Simulation summary

HSE06 on r²SCAN geometries gives an O atom (bonded to 1 In and 2 Ga; 3.54 Å from the defect) at an O vacancy (charge +2; the missing O was bonded to 1 Ga and 2 Zn; nearest metals Zn at 2.3 Å, Ga at 2.3 Å, Ga at 3.0 Å, Zn at 3.2 Å and Ga at 3.8 Å) in low-density a-InGaZnO4 model with ρ = 5.53 g·cm⁻³ (remark: such values missed their lab check; a learned potential made the glass; includes a lasting rearrangement of the glass) a ¹⁷O quadrupolar coupling constant C_Q of 5.27 MHz.
DFT-r2SCAN predicts that an O atom (bonded to 3 Ga; 2.66 Å from the defect) at an O vacancy holding one H (charge -1; as H on metal; the missing O was bonded to 3 Ga; nearest metals Ga at 1.3 Å, Ga at 2.0 Å, Ga at 2.4 Å, Ga at 3.0 Å and Ga at 3.5 Å) in amorphous GaZnO_x (Ga/Zn = 5/1) (remark: such values missed their lab check; a learned potential made the glass; metals trap two of the electrons, and in HSE06 such forms are almost never as stable as charge +1) has a ¹⁷O quadrupolar coupling constant C_Q of 5.73 MHz and an EFG tensor asymmetry of 0.28.
HSE06 on r²SCAN geometries predicts that an O atom (neighbours Ga at 1.86 Å (which has 4 O), Zn at 1.91 Å (4 O), Zn at 1.93 Å (4 O); 2.41 Å from the defect) at interstitial H (charge -1; as H on metal; nearest metals Zn at 1.6 Å, Zn at 1.6 Å, Zn at 2.6 Å, Zn at 2.8 Å and Zn at 3.5 Å) in amorphous GaZnO_x (Ga/Zn = 1/2) (remark: such values missed their lab check; a learned potential made the glass; usually not the lowest form at this charge; includes a lasting rearrangement of the glass) has a ¹⁷O quadrupolar coupling constant C_Q of 6.18 MHz and an EFG tensor asymmetry of 0.35.
LAK on r²SCAN geometries gives an O atom (bonded to 1 In and 2 Ga; 2.72 Å from the defect) at an O vacancy holding two H (charge +2; as one H on metal and a hydroxyl; the missing O was bonded to 1 In and 2 Ga; nearest metals Ga at 1.8 Å, In at 2.1 Å, Ga at 2.2 Å, In at 3.3 Å and Ga at 3.6 Å) in amorphous InGaO_x (In/Ga = 1/2) (remark: such values missed their lab check; a learned potential made the glass; the structure isn't a minimum in HSE06) a ¹⁷O quadrupolar coupling constant C_Q of 4.73 MHz.
r²SCAN with semicore states gives an O atom (bonded to 1 Ga and 2 Zn at 1.83 to 1.97 Å) (the higher in coupling of 2 such) in amorphous GaZnO_x (Ga/Zn = 1/1) (non-defective cell, melt-quench realization 1) (remark: such values missed their lab check; a learned potential made the glass) a ¹⁷O quadrupolar coupling constant C_Q of 4.06 MHz.
DFT-r2SCAN predicts that an O atom (bonded to 2 In and 2 Zn at 2.05 to 2.19 Å) in amorphous In-Ga-Zn-O (In:Ga:Zn = 1:2:1) (non-defective cell, melt-quench realization 4) (remark: such values missed their lab check; a learned potential made the glass; the sign means little, as η is near 1) has a ¹⁷O quadrupolar coupling constant C_Q of -1.97 MHz and an EFG tensor asymmetry of 0.94.
HSE06 on r²SCAN geometries predicts that an O atom (bonded to 1 In, 1 Ga and 2 Zn; 3.09 Å from the defect) at an O vacancy (charge 0; the missing O was bonded to 1 Ga and 2 Zn; nearest metals Zn at 1.6 Å, Ga at 1.6 Å, Zn at 2.2 Å, Zn at 2.6 Å and Ga at 3.3 Å) in amorphous In-Ga-Zn-O (In:Ga:Zn = 1:3:6) (remark: such values missed their lab check; a learned potential made the glass) has a ¹⁷O quadrupolar coupling constant C_Q of -2.71 MHz.
HSE06 on r²SCAN geometries predicts that an O atom (bonded to 1 In, 1 Ga and 1 Zn; 2.29 Å from the defect) at interstitial H (charge +1; as a hydroxyl; nearest metals In at 2.6 Å, In at 2.8 Å, In at 2.9 Å, In at 3.0 Å and Ga at 3.1 Å) in amorphous In-Ga-Zn-O (In:Ga:Zn = 2:2:1) (remark: such values missed their lab check; a learned potential made the glass) has a ¹⁷O quadrupolar coupling constant C_Q of 5.57 MHz.
DFT-r2SCAN gives an O atom (bonded to 4 In; 2.47 Å from the defect) at interstitial H (charge +1; as a hydroxyl; nearest metals In at 2.4 Å, In at 2.7 Å, In at 2.8 Å, In at 2.9 Å and In at 3.3 Å) in amorphous InZnO_x (In/Zn = 2/1) (remark: such values missed their lab check; a learned potential made the glass; the sign means little, as η is near 1) a ¹⁷O quadrupolar coupling constant C_Q of 1.81 MHz and an EFG tensor asymmetry of 0.93.
LAK on r²SCAN geometries gives an O atom (bonded to 1 In and 2 Ga at 1.84 to 2.10 Å) in amorphous In-Ga oxide (In:Ga = 2:1) (defect-free, quenched sample 1) (remark: such values missed their lab check; a learned potential made the glass) a ¹⁷O quadrupolar coupling constant C_Q of 4.01 MHz.
HSE06 on r²SCAN geometries predicts that an O atom (bonded to 3 In and 1 Ga at 2.00 to 2.26 Å) in amorphous In-Ga-Zn-O (In:Ga:Zn = 2:1:1) (non-defective cell, melt-quench realization 6) (remark: such values missed their lab check; a learned potential made the glass) has a ¹⁷O quadrupolar coupling constant C_Q of -1.57 MHz.
LAK on r²SCAN geometries gives an O atom (bonded to 1 In, 1 Ga and 1 Zn; 2.83 Å from the defect) at interstitial H (charge -1; as H on metal; nearest metals In at 1.8 Å, Ga at 2.3 Å, Ga at 2.7 Å, Zn at 2.8 Å and Zn at 3.0 Å) in amorphous In-Ga-Zn-O (In:Ga:Zn = 4:2:3) (remark: such values missed their lab check; a learned potential made the glass; usually not the lowest form at this charge) a ¹⁷O quadrupolar coupling constant C_Q of 4.73 MHz.